First-principles data

According to r²SCAN+rVV10, CH6CaN2O10Re2 [P-1, #2] has an average volume per atom of 12 Å3/atom.
According to r²SCAN+U, NiCrTeO6 [P-31c, #163] has an average volume per atom of 11 Å3/atom.